Simulation summary

Al3CdBi [P2_1/m, #11]; PBEsol; density of states within about 0.2 eV of the Fermi level: 0.446 states/eV per atom